B on Si's site near the interface of pseudomorphic Si0.75Ge0.25 on Si(001), 7.5 Å on the silicon side of interface no. 1 | r2SCAN (remark: one site in one model; shallow levels aren't counted) | stable charge state across the Si0.75Ge0.25 band gap -1 e
the reaction Al(C2H5)3* → Al(C2H5)2* + C2H5* on Al-terminated Al3Ta(110) precovered with 5.0 C2H5 per nm², 1.4 nm² cell | rev-vdW-DF2 (remark: this method missed its lab check on clean surfaces' barriers; it may split as it lands; the layer rearranges into a higher form than its reference, and a lower one may exist; no saddle, and the path may rise further) | energy of the highest point on the proposed path relative to the adsorbed reactant 1.88 eV
GaN(10-10) with one NH2 on each top Ga and one H on each top N, after 2.0 NH2 per nm² are replaced by Br, simulation cell with a 0.99 nm² cross-section parallel to the surface | r²SCAN+rVV10 | mean net atomic charge (Bader) before modification, surface Ga that gains 1 added Br neighbours 1.69 e | q_Ga from Bader analysis, averaged over surface Ga with 1 bonded added Br, after modification 1.62 e | initial mean bond distance to back-bonded N neighbours, intact bonds, for surface Ga that takes up 1 added Br 1.954 Å | mean d(Ga–N) of intact back bonds, post-modification, surface Ga with 1 added Br 1.929 Å
one additional C atom incorporated in an amorphous W4N matrix, mean across simulation boxes, uncorrected for zero-point motion | PBEsol on rescaled r²SCAN geometries (remark: not checked against measurements; a cell of the glass isn't fully settled; the settled glass's own saddles weren't calculated, which makes the barrier unsure; for H in metallic glasses such barriers are mostly above the measured ones; a learned potential made the glass) | activation energy for permeation per atom, referenced to carbon in diamond 1.54 eV
silicon-I, Pt–S defect pair (Pt_Si–S_Si), charge 0, spin 1, about C3v symmetry, nucleus: Si with 4 Si at 2.36 Å, 3.8 Å from the atom with the most spin, mean of 6 alike | HSE06 (remark: the ground state is unsure; sensitive to the k-mesh) | N↑ − N↓ in the atom's Voronoi cell 0.048 electrons | integrated s spin density inside the atomic PAW sphere 0.005 electrons | p-orbital spin population in the atom's PAW sphere 0.009 electrons | integrated d spin density inside the atomic PAW sphere 0.004 electrons
amorphous In-Ga-Zn oxide (In:Ga:Zn = 2:1:3), metal with a share of the trapped electrons at interstitial H (charge -1; with two electrons trapped on metals) | LAK ΔSCF on r²SCAN geometries (remark: not checked against measurements; a learned potential made the glass; most sites may ionize in a larger cell; some sites include a lasting rearrangement of the glass; most sites are probably less stable than at charge +1) | 1-standard-deviation spread of the Zn 2p XPS chemical shift over the 12 sites at which that atom is zinc 0.25 eV
wurtzite AlN [P63mc], Y on Al's site next to Zr on Al's site, charge +1, atom: Zr with 5 N at 2.03 to 2.76 Å, part of the defect | r²SCAN ΔSCF (remark: such values missed their lab check, which had only other elements) | Zr 3d core-level binding energy shift relative to substitutional Zr on the Al site in charge state +1 -0.20 eV | initial-state Zr 3d binding-energy shift with respect to the Zr_Al defect with charge +1 -0.17 eV | final-state relaxation contribution to the Zr 3d BE shift (reference: Zr on the Al sublattice at charge +1) -0.03 eV
Si3H8* → SiH3SiH2SiH2* + H* on Ru/Si-terminated RuSi(110) (CsCl-type) with 7.2 Cl per nm² already adsorbed, 0.97 nm² of surface per periodic cell | harmonic transition-state theory on rev-vdW-DF2 (remark: this method missed its lab check on clean surfaces' barriers; the surface itself rearranges; the layer rearranges into a higher form than its reference, and a lower one may exist; the barrier may be too high, as the path starts above the reactants' lowest state; the saddle has no imaginary mode on a rigid slab; the saddle is mainly another motion than the bond's breaking) | log10 of the reverse reaction rate per site in s⁻¹ at unit coverages and 300 °C 12.6
alpha-AlF3(11-20), reaction Al(C2H5)* + F* + C2H6(g) → Al(C2H5)2* + HF(g) at a top Al atom (originally bonded to 5 F), simulation cell with a 1.39 nm² cross-section parallel to the surface | r²SCAN+rVV10 (remark: not checked against measurements; a state may be metastable) | reaction energy of the ligand's uptake 3.47 eV
Si2H6 adsorbed on fluorinated rutile SnO2(110), with 4.7 terminal F and 4.7 bridging F per nm², coverage 0.78 per nm², intact | r²SCAN+rVV10 (remark: the gap nearly closes, so it's sensitive to the cell and method; at best metastable, as a reacted form is lower in r2SCAN+rVV10) | deformation energy of the surface 0.01 eV | energy cost of distorting the adsorbate from its free geometry to its adsorbed geometry 0.05 eV | adsorbate-surface interaction energy E_int at the adsorbed geometry -0.42 eV | nonlocal dispersion component of E_ads -0.23 eV
tungsten carbide [P-6m2, No. 187], Rh diffusion by exchange with a vacancy, on the C sublattice, in a pair with one C vacancy | RPBE on r²SCAN geometries (remark: not checked against measurements; the host rearranges differently round the pair and the lone vacancy) | E_b(solute–vacancy), with E_b > 0 for attraction 1.11 eV
the reaction SiHCl3* → SiCl3* + H* on Co/Si-terminated CoSi(100) precovered with 3.2 Me-amd per nm², 1.56 nm² cell, Me-amd: N,N'-dimethylacetamidinate | RPBE//rev-vdW-DF2 (remark: the layer has a lower arrangement that the search missed; a lower path may have been missed; the saddle is mainly another motion than the bond's breaking) | forward activation barrier from the adsorbed reactant 2.09 eV | transition-state energy referenced to the vapor-phase reactant 2.14 eV
OH-terminated m-ZrO2(-111) (4.5 bridging OH nm⁻²), Si atom (bonded to O and 3 C) of intact adsorbed SiMe3(OMe), at a coverage of 0.75/nm² | HSE06 ΔSCF on r²SCAN+rVV10 geometries (remark: its lab check passed, but had no case like this; a bond of the surface opens) | Si 2p3/2 core ionization energy (relative to the vacuum level of the surface with no adsorbate, calibrated using one experimental peak) 106.20 eV
bare monoclinic HfO2(-111), C atom (in C4H10Ga; bonded to 3 H and C; 2.2 Å above the adsorbate-free surface's top heavy atom) of the adsorbed product of the step GaEt3 → GaEt2* + Et*, coverage 0.76 per nm² | r²SCAN ΔSCF on r²SCAN+rVV10 geometries (remark: not checked against measurements; the product may have lower forms) | ΔE_B(C 1s) relative to C bound to 3 H and C in the free Ga(C2H5)3 molecule -0.64 eV | initial-state part of the C 1s shift (relative to C bonded to 3 H and C in gaseous GaEt3) 0.51 eV | final-state contribution to the C 1s core-level binding-energy shift relative to C bonded to 3 H and C in gas-phase GaEt3 -1.15 eV
zinc-blende gallium phosphide, vacancy–H defect pair (V_Ga–H_i), charge -1, spin 1/2, about Cs symmetry, nucleus: Ga with 4 P at 2.34 to 2.39 Å, 5.83 Å from the atom with the most spin, mean of 2 alike | PBEsol on HSE06 geometries | N↑ − N↓ in the atom's Voronoi cell 0.014 electrons
MgO [Fm-3m], Sc on Mg's site next to Ti on Mg's site, charge +1, spin 1, about C2v symmetry, nucleus: O with 5 Mg at 2.08 to 2.12 Å and 1 Ti at 2.16 Å, 2.16 Å from the atom with the most spin, mean of 2 alike | HSE06 | ¹⁷O HFC principal value A_ii (lowest in magnitude) 1.05 MHz | ¹⁷O principal hyperfine coupling constant (middle by magnitude) -1.30 MHz | largest-magnitude principal value of the ¹⁷O hyperfine tensor 3.18 MHz | core spin-polarisation contribution to A_iso(¹⁷O) 0.96 MHz